{"formula": "pristine Ta(110)", "case": "surface Ta atom (bonded to 10 Ta, and to Cl of the adsorbate; 0.1 Å above the adsorbate-free surface's top heavy atom; one of 8 alike) beside reacted WCl5 (split into ClW (on Ta) and 4 × Cl (on Ta)), at a coverage of 0.81/nm²", "xc": "r²SCAN+rVV10", "remark": "other products may be lower", "minimum bond distance r_min(Ta–Ta) [Å]": 2.75, "longest Ta–Ta bond length [Å]": 3.52, "Ta(surface)-Cl(adsorbate) bond distance [Å]": 2.52}